Calculated properties

The V_P⁰ defect (site 2 of 4) in ordered AlP0.75As0.25 in Amm2 (32-atom supercell) was studied in DFT (r2SCAN) (remark: doubtful), where its net spin moment of the cell equals 0.331 μB and its largest spin moment on one atom equals 0.034 μB. Within DFT (PBEsol), the Ni_Pd defect in Pt5Pd3 in R-3m (site fraction 1/12) (remark: doubtful) is found to have a net spin moment of the cell of 3.433 μB. Within hybrid DFT (HSE06), the Se_Na⁰ defect (site 2 of 2) in Na2BeGeSe4 in I-4 (32-atom supercell) (remark: doubtful) is found to have a net spin moment of the cell of 1 μB and a largest spin moment on one atom of 0.366 μB. Within DFT (r2SCAN), the Co_Bi defect in Bi2Se3O10 in C2/c (site fraction 1/4) is found to have a net spin moment of the cell of 4 μB and a largest spin moment on one atom of 2.951 μB. Within LDA+U, the Bi_Ge defect in germanium difluoride (GeF2) in P212121 (site fraction 1/8) is found to have a net spin moment of the cell of 1 μB and a largest spin moment on one atom of 0.334 μB. A neutral Ca vacancy in RbKCaH4 in I4mm (35-atom cell) was studied in SCAN+rVV10, where its net spin moment of the cell equals 2 μB and its largest spin moment on one atom equals 0.308 μB. Within optB88-vdW, the V_In⁰ defect (site 1 of 2) in In2GaAl4P7 in Cm (28-atom supercell) (remark: doubtful: the moment doesn't fit the electron count, so bands are partly filled on this k-mesh) is found to have a net spin moment of the cell of 1.238 μB and a largest spin moment on one atom of 0.208 μB. Ca substituting for Zr in BaZrO3 in I4/mcm (25% Ca) was studied in DFT (r2SCAN), where its net spin moment of the cell equals 2 μB and its largest spin moment on one atom equals 0.338 μB. The As_S defect in CsIrS2 in P63/mmc (site fraction 1/16) was studied in DFT (PBEsol) (remark: doubtful: the moment doesn't fit the electron count, so bands are partly filled on this k-mesh), where its net spin moment of the cell equals 0.778 μB and its largest spin moment on one atom equals 0.108 μB. The V_In⁰ defect (site 1 of 4) in ordered In0.8Al0.2P0.4As0.6 in Cm (30-atom supercell) was studied in DFT (PBEsol) (remark: doubtful: the moment doesn't fit the electron count, so bands are partly filled on this k-mesh), where its net spin moment of the cell equals 0.552 μB and its largest spin moment on one atom equals 0.076 μB. The V_As⁰ defect (site 3 of 5) in In4Ga2PAs5 in Pm (24-atom supercell) was studied in r2SCAN+D3(BJ) (remark: doubtful), where its net spin moment of the cell equals 0.414 μB and its largest spin moment on one atom equals 0.051 μB. The Ge_Se defect in wurtzite magnesium selenide (site fraction 1/24) was studied in WC, where its net spin moment of the cell equals 2 μB and its largest spin moment on one atom equals 1.118 μB. The N_O defect (next to 1 P) in Y2VPO8 in I-4m2 (site fraction 1/24) was studied in DFT (PBEsol), where its net spin moment of the cell equals 1 μB and its largest spin moment on one atom equals 0.512 μB. Within DFT (PBEsol), Sn substituting for Ga (site 2 of 2) in MnGa2O4 in I-4 (1 in 10) (remark: doubtful: the moment doesn't fit the electron count, so bands are partly filled on this k-mesh) is found to have a net spin moment of the cell of 24.96 μB and a largest spin moment on one atom of 4.074 μB. The Mn_Si defect in ilmenite-type magnesium metasilicate (site fraction 1/8) was studied in DFT (PBEsol), where its net spin moment of the cell equals 3 μB and its largest spin moment on one atom equals 2.499 μB. The Lu_Nb defect in indium niobate (InNbO4) in P2/c (site fraction 1/4) was studied in r2SCAN+D3(BJ)-ATM, where its net spin moment of the cell equals 2 μB and its largest spin moment on one atom equals 0.601 μB. Within r2SCAN+D3(BJ), Ga10Al6PSe13S2 in P3m1 (well-separated dopants) (remark: doubtful: the run may have ended in a false, metastable or unconverged electronic or spin state) is found to have a net spin moment of the cell of 0.444 μB and a largest spin moment on one atom of 0.086 μB. The Ba_Rb defect in Rb2Ag2ZrSe2Te2 in C2 (site fraction 1/8) was studied in hybrid DFT (HSE06) (remark: doubtful), where its net spin moment of the cell equals 1 μB. The Fe_Ta defect in M-yttrium tantalate (site fraction 1/4) was studied in DFT (r2SCAN), where its net spin moment of the cell equals 3 μB and its largest spin moment on one atom equals 2.257 μB. Mg8PSe7 in Cm (well-separated dopants) was studied in PBEsol+SOC, where its net spin moment of the cell equals 1.996 μB, its largest spin moment on one atom equals 0.297 μB and its largest orbital moment on one atom, in size equals 0.002 μB. N substituting for O in Cd2OS in P3m1 (11.1% N) was studied in WC (remark: doubtful), where its net spin moment of the cell equals 0.199 μB and its largest spin moment on one atom equals 0.015 μB. Within DFT (PBEsol), Cd substituting for Si (site 2 of 2) in FeSi2 in Cmce (6.25% Cd) (remark: doubtful: the moment doesn't fit the electron count, so bands are partly filled on this k-mesh) is found to have a net spin moment of the cell of 0.787 μB and a largest spin moment on one atom of 0.284 μB. The V_Sb⁰ defect (site 1 of 2) in ordered Ga0.5Al0.5Sb in C222 (24-atom supercell) was studied in DFT (r2SCAN), where its net spin moment of the cell equals 0.926 μB and its largest spin moment on one atom equals 0.116 μB. Within AM05, the V_H⁰ defect (site 1 of 2) in Rb2SiH5F in I4mm (36-atom supercell) is found to have a net spin moment of the cell of 1 μB and a largest spin moment on one atom of 0.040 μB. A neutral Te vacancy in Ba2SeTe in P4/mmm (32-atom cell) was studied in DFT (PBEsol) (remark: doubtful: the moment doesn't fit the electron count, so bands are partly filled on this k-mesh), where its net spin moment of the cell equals 1.466 μB and its largest spin moment on one atom equals 0.040 μB. Zn substituting for In in InAl3PAs3 in Pmm2 (1 in 4) was studied in vdW-DF-C09 (remark: doubtful), where its net spin moment of the cell equals 0.498 μB and its largest spin moment on one atom equals 0.080 μB. The In_Si defect in gadolinium pyrosilicate (Gd2Si2O7) in C2/m (site fraction 1/6) was studied in DFT (PBEsol), where its net spin moment of the cell equals 41 μB and its largest spin moment on one atom equals 6.832 μB. A vanadium-for-tungsten substitution (next to 5 S and 1 Te) in a sheet of ordered WS1.5Te0.5 (site fraction 1/12) was studied in r2SCAN+rVV10, where its net spin moment of the cell equals 1 μB and its largest spin moment on one atom equals 0.625 μB. Within r2SCAN+D3(BJ), the V_Zr⁰ defect (site 1 of 2) in zirconia (ZrO2) in C2/m (36-atom supercell) is found to have a net spin moment of the cell of 4 μB and a largest spin moment on one atom of 0.846 μB. I substituting for Te in Na5CuO2Te in P4/mmm (1 in 4) was studied in DFT (PBEsol), where its net spin moment of the cell equals 0.926 μB and its largest spin moment on one atom equals 0.024 μB. Within DFT (PBEsol), the V_N⁰ defect (4-fold site) in Li4Sr3Ge2N6 in C2/m (45-atom supercell) is found to have a net spin moment of the cell of 1 μB. The W_Sn defect in strontium stannate (SrSnO3) in Imma (site fraction 1/6) was studied in DFT (LDA) (remark: doubtful: the moment doesn't fit the electron count, so bands are partly filled on this k-mesh), where its net spin moment of the cell equals 1.779 μB and its largest spin moment on one atom equals 1.256 μB.